Simulation summary

AlGaSb2O8 (P2) (+1% biaxial strain in the (001) plane) was studied in r²SCAN, where its minimum optical phonon frequency ω_min at the Γ point (imaginary modes negative) equals 174.5 cm-1, its one-third of the trace of the high-frequency dielectric tensor equals 3.979 and its orientationally averaged refractive index in the long-wavelength limit equals 1.995.